Calculated properties

Ti3Mo2 [R-3m], +1% biaxial strain in the (0001) plane; MACE-MPA-0 (machine-learned potential); lowest q = 0 optical phonon frequency ν_opt (minus sign if imaginary): 166.5 cm^-1
F6LiTlZr [P312], under biaxial strain of -1.5% in the (0001) plane; GGA-PBEsol; lowest q = 0 optical phonon frequency ν_opt (minus sign if imaginary): 48.57 cm^-1; mean clamped-ion dielectric constant: 2.409; orientationally averaged refractive index in the long-wavelength limit: 1.552; signed birefringence (n_ε − n_ω): 0.032
CdHg4Se2Te3 [Imm2], under biaxial strain of -0.5% in the (010) plane; PET-OMat-S (machine-learned potential); lowest q = 0 optical phonon frequency ν_opt (minus sign if imaginary): 19.91 cm^-1
GaInMg4N8Sb2 [Pm]; r²SCAN; lowest q = 0 optical phonon frequency ν_opt (minus sign if imaginary): 97.38 cm^-1; mean clamped-ion dielectric constant: 5.318; orientationally averaged refractive index in the long-wavelength limit: 2.306
NaGaO2 (sodium gallate) [R-3m], under biaxial strain of +2% in the (0001) plane; PET-OMat-S (machine-learned potential); lowest q = 0 optical phonon frequency ν_opt (minus sign if imaginary): 153.8 cm^-1
hcp aluminum [P63/mmc], uniaxial strain ∥ [0001]: -0.8%; r²SCAN; lowest q = 0 optical phonon frequency ν_opt (minus sign if imaginary): 167.5 cm^-1
Mn2OsSi [F-43m]; HSE (remark: not the ground state); lowest q = 0 optical phonon frequency ν_opt (minus sign if imaginary): 156.9 cm^-1
CuIr2Nb [P4/mmm]; HISS; lowest q = 0 optical phonon frequency ν_opt (minus sign if imaginary): 109.7 cm^-1